DFT results

We ran HSE06 hybrid DFT on CsTh2Te6 [Amm2] and found that its crystallographic density D_x is 6.52 g/cc. When cubic LiSr2Mg [Fm-3m, cubic] is calculated with r2SCAN meta-GGA, the crystallographic density D_x is 2.27 g/cc, the formation energy with respect to competing phases is 27 meV atom⁻¹, the E_coh per atom is 1.73 eV per atom and the total DOS at the Fermi energy is 1.02 per eV per atom. We ran r²SCAN+U on K4Mn3F12 [Cmmm] and found that its crystallographic density D_x is 3.23 g/cc and its formation energy with respect to competing phases is -11 meV atom⁻¹. When tetragonal LaNi4B4 [P42/n, tetragonal] is calculated with r2SCAN meta-GGA, the crystallographic density D_x is 7.05 g/cc, the formation energy with respect to competing phases is 80 meV atom⁻¹, the E_coh per atom is 5.66 eV per atom and the total DOS at the Fermi energy is 0.33 per eV per atom.